* GeSi5 in P2/c, (001) surface, 12.3 Å film, hydrogen-capped: HISS (remark: doubtful: the cells may differ in a second way, such as a distortion that only some of them made, so their differences needn't come from the stated change) ionization energy 5.6 eV
* (010) Ag$_2$SnSe$_3$ surface in Fdd2, no. 43, 6.4 Å thick layer: DFT (PBEsol) ionization energy 5.2 eV